How well do first-principles methods describe CsPbCl3 (Pnma)?

Density. Calculations give 4.577 g/cm³ with DFT (PBEsol), 4.908 g/cm³ with DFT-LDA and 4.56 g/cm³ with r²SCAN+rVV10. In the lab it is 4.24 g/cm³ (orthorhombic, 298 K).